Computed values

| compound | system | theory | remark | result |
|---|---|---|---|---|
| low-density non-crystalline InGaZnO4 (mass density 5.24 g/cm³) | O atom (bonded to 1 In, 1 Ga and 1 Zn; to 1 In, 1 Ga and 2 Zn without the defect; 2.80 Å from the defect) at an O vacancy holding two H (charge 0; as two H on metals; the missing O was bonded to 2 Ga and 2 Zn; nearest metals Ga at 1.8 Å, Zn at 2.1 Å, Ga at 2.7 Å, Zn at 2.7 Å and Zn at 3.6 Å) | LAK on r2SCAN geometries | such values missed their lab check; a learned potential made the glass; includes a lasting rearrangement of the glass | C_Q(¹⁷O) 4.53 MHz |
| Al-terminated θ-CuAl2(110) under a thin melt-quenched Al2O3 layer | layer of 49 atoms per nm², mean of 2 samples, cut with its top layer 1.35 Å above the next (Al) layer, termination variant 1, 163 Å² surface cell | r2SCAN + Boltzmann transport | this method missed its lab check on pure metals; a learned potential made the layer | diffuse scattering fraction 1 - p (0 for specular scattering) 0.777; current-direction-averaged slope of film resistivity versus inverse thickness per surface, thick-film limit 10.17 μΩ cm nm; surface-scattering contribution to the resistivity–thickness product per surface, thick-film limit, current along [001] 9.26 μΩ cm nm; surface-scattering contribution to the resistivity–thickness product per surface, thick-film limit, current along [1-10] 11.09 μΩ cm nm |
| the reaction Ru(OH)F4* → RuF4* + OH* on Ru(0001) | - | harmonic transition-state theory on RPBE//rev-vdW-DF2 | - | base-10 logarithm of the forward reaction rate constant in s⁻¹ at 200 °C 8.6; base-10 logarithm of the forward reaction rate constant in s⁻¹ at 300 °C 9.4; base-10 logarithm of the forward reaction rate constant in s⁻¹ at 400 °C 10.0; log10 of the site-normalized backward rate constant in s⁻¹ at unit coverages, 300 °C 8.4 |
| L12 Zr3Al | - | r2SCAN + Boltzmann transport | this method missed its lab check | λ_mfp at 295 K, from ρλ/ρ_e-ph 4.08 nm; current-weighted electron mean free path at 295 K 4.39 nm |